DFT results

CNTi4 (Pmma), 2/2 superlattice
functional: CHGNet 0.3.0 (machine-learned potential)
volume: 12.9 Å³ per atom